{"formula": "RhPt2ZnO6", "sg": "Cmmm, #65", "xc": "r2SCAN", "elastic stiffness C44 [GPa]": 25.6, "elastic stiffness C55 [GPa]": 70.0, "elastic stiffness C66 [GPa]": 119}
{"formula": "CrAsTe4", "sg": "P2/m", "xc": "r2SCAN+rVV10", "ρλ along the worst axis [×10⁻¹⁶ Ω m²]": 62.6}
{"formula": "alpha-P4S5", "xc": "r2SCAN+rVV10 shifted to the HSE06 gap", "index of refraction at 17° to the a-axis for a wavelength of 589 nm": 2.39, "refractive index along the b axis at 589 nm": 2.56, "589 nm refractive index for polarization 38° off the c-axis": 2.67}
{"formula": "PuSrTl2Cl8", "sg": "P-1, #2", "xc": "r2SCAN+U", "ΔE_hull [meV atom⁻¹]": 68, "crystal density [g cm⁻³]": 4.09}
{"formula": "CaIrP", "sg": "Pmc21", "case": "193Ir Mössbauer spectrum", "xc": "r2SCAN", "mean isomer shift δ with respect to metallic iridium [mm/s]": 0.66}
{"formula": "CrFeCuO4", "sg": "P4122, #91", "xc": "r2SCAN+U shifted to the HSE06 gap", "real part of the refractive index at 589 nm with the electric field perpendicular to c": 3.01, "refractive index nc at 589 nm": 3.16}
{"formula": "K6U5O23As2", "sg": "P21/c, #14", "xc": "r2SCAN shifted to the HSE06 gap+SOC", "threshold energy for direct absorption of 1 per micrometer [eV]": 3.55, "calculated E_onset − Eg [eV]": 0.11, "threshold energy for direct absorption of 10 per micrometer [eV]": 4.31, "linear absorption coefficient (direct transitions, 589 nm) [per μm]": 0.00, "photovoltaic efficiency limit of a 0.5 μm film from direct optical transitions [%]": 1.0}
{"formula": "L12 PtFe3", "xc": "r2SCAN", "spectral position of the reflectivity minimum [nm]": 430, "reflectivity at the bottom of the spectral dip [%]": 51}